Calculations on the (100) Cu2Ca4BaN4 surface (P4/ncc, tetragonal) (outermost layer half a plane of Ba, subsurface CaN) with r²SCAN yield a surface energy of 0.78 J/m2.
Calculations on the Ga_Si–N_O pair in α-quartz SiO2 (P3221, trigonal) with HSE06 (remark: shallow levels aren't counted) yield a lowest stable charge of -2 e.
With r2SCAN+U, we obtain for the (310) VHfO4 surface (I41md, tetragonal) (outermost layer O, subsurface O and HfV, from the bulk band edges) an ionization energy of 6.02 eV.
With r2SCAN with HSE06 band edges, we obtain for Sr vacancy in brownmillerite Sr2In2O5 (Ima2) (remark: further charges may be stable) a zero phonon line (electron capture at charge -1) of 1.72 eV, a relaxation energy (electron capture at charge -1) of 0.86 eV, a mean phonon energy (electron capture at charge -1) of 46 meV, a lower bound on the Huang Rhys factor (electron capture at charge -1) of 18.9, a classical barrier to nonradiative capture (electron capture at charge -1) of 0.21 eV and an emission peak if radiative (electron capture at charge -1) of 0.85 eV.